Q: What does harmonic transition-state theory on rev-vdW-DF2 give for the reaction CO* → C* + O* on Ni-terminated δ-Ni2Si(100) (axes b < a < c) (remark: this method missed its lab check on barriers; the surface itself rearranges; a much lower path may exist)?
A: The log10 of the forward rate constant in s⁻¹ (200 °C) is -12.4, the log10 of the forward rate constant in s⁻¹ (300 °C) is -8.3, the log10 of the forward rate constant in s⁻¹ (400 °C) is -5.4, the log10 of the backward rate constant in s⁻¹ (300 °C, per site at unit coverages) is 4.0 and the log10 of the reaction probability per collision from the gas (300 °C) is -8.2.

Q: What does PBE0-D3(BJ)/SMD//B3LYP-D4 with no outer waters give for the aqueous conversion of [SrF(OH)(H2O)6] (distorted dodecahedral, singlet) to [SrF(OH)(H2O)4] (trigonal prismatic, singlet) (water in the balanced reaction taken as liquid) (remark: not checked against measurements)?
A: The standard Gibbs energy change at 25 °C is 4.1 kJ/mol.

Q: What does ωB97X-D3(BJ) give for gaseous Mo(MeCp)(CO)(NO)?
A: The dipole moment is 4.03 D.

Q: What does BEEF-vdW + harmonic transition-state theory on rescaled rev-vdW-DF2 geometries and vibrations give for inward diffusion of B at the Ru(0001) surface (1.7 B atoms/nm², from its most stable site on the surface to that up to 2.15 Å deep) (remark: not checked against measurements)?
A: The log10 of the rate constant in s⁻¹ (200 °C) is -5.1, the log10 of the rate constant in s⁻¹ (300 °C) is -2.0 and the log10 of the rate constant in s⁻¹ (400 °C) is 0.2.